Calculated properties

Ge2 N2 O1 in Cmc2$_{1}$, #36, [100] axis strained by +1.5%, remaining dimensions unchanged by DFT (r2SCAN) -> strain energy per atom 1.441 meV/atom, uniaxial stress (tension positive) 2.712 GPa
orthorhombic MnAl$_{6}$, under uniaxial strain of -0.8% in the [010] direction by PET-OMat-S (machine-learned potential) -> strain energy per atom 0.471 meV/atom, uniaxial stress (tension positive) -1.209 GPa
As1 Ba4 Mg4 O2 P3 in Amm2, #38, (010) biaxial strain, ε = -3% by hybrid DFT (HSE06) (remark: doubtful: two programs disagree under PBEsol) -> strain energy per atom 18.04 meV/atom
Ga1 Na1 Te2 in P$\bar{4}$m2, #115, (001) biaxial strain, ε = +0.5% by PET-OMat-S (machine-learned potential) -> strain energy per atom 0.239 meV/atom, average of the two in-plane principal stresses (tension taken as positive) 0.214 GPa
Mo1 S8 Sn2 Zr1 in C2/m, #12, under uniaxial strain of -1.2% in the [100] direction by PET-MAD-S 1.6 (machine-learned potential) -> strain energy per atom 0.768 meV/atom, uniaxial stress (tension positive) -0.875 GPa
Na2PtC6N6 in P-31m, +1% biaxial strain in the (0001) plane by DFT (r2SCAN) -> strain energy per atom 0.079 meV/atom, average of the two in-plane principal stresses (tension taken as positive) 0.219 GPa
Hf2WAl2Ga in C2/m, +4.5% shear strain between [001] and [010] by PET-MAD-S 1.6 (machine-learned potential) -> strain energy per atom 8.526 meV/atom, shearing stress 3.575 GPa
Al1 As1 In3 P2 Sb1 in Ima2, #46, (001) biaxial strain, ε = -1% by DFT (r2SCAN) -> strain energy per atom 1.548 meV/atom, average of the two in-plane principal stresses (tension taken as positive) -0.911 GPa
alpha-WO$_{3}$ in P4/ncc, #130, under uniaxial strain of +1.5% in the [001] direction by DFT (PBEsol) (remark: doubtful: the reference from which the result counts may be unsound) -> strain energy per atom 0.258 meV/atom
Ca2 O4 Sn1 in Pbam, #55, +3% (001) biaxial strain, out-of-plane dimension fixed by rigid-ion Morse (force field) -> strain energy per atom 20.32 meV/atom, average of the two in-plane principal stresses (tension taken as positive) 7.499 GPa
Co1 Fe3 Si4 in R3, #146, (0001) biaxial strain, ε = +2.4% by DFT (r2SCAN) (remark: doubtful) -> strain energy per atom 16.48 meV/atom, average of the two in-plane principal stresses (tension taken as positive) 9.786 GPa
ZnS in P63mc, +2.25% uniaxial strain along [1-100] by Stillinger-Weber (force field) -> strain energy per atom 1.820 meV/atom, uniaxial stress (tension positive) 1.349 GPa
Pb3 S4 Se2 Sn3 in P3m1, #156, [11$\bar{2}$0] axis strained by -3%, remaining dimensions unchanged by DFT (r2SCAN) -> strain energy per atom 6.543 meV/atom, uniaxial stress (tension positive) -2.777 GPa
La2 Mg1 O6 Si1 in R$\bar{3}$, #148, -3.6% (0001) biaxial strain, out-of-plane dimension fixed by DFT (r2SCAN) -> strain energy per atom 44.27 meV/atom, average of the two in-plane principal stresses (tension taken as positive) -19.03 GPa
NiAs-type MgTe in P6$_{3}$/mmc, #194, [1$\bar{1}$00] axis strained by +1%, remaining dimensions unchanged by MACE-MPA-0+D3(BJ) (machine-learned potential) -> strain energy per atom 0.684 meV/atom, uniaxial stress (tension positive) 0.851 GPa
SnPtS4 in P-4m2, +1% uniaxial strain along [001] by DFT (r2SCAN) -> strain energy per atom 0.374 meV/atom, uniaxial stress (tension positive) 0.598 GPa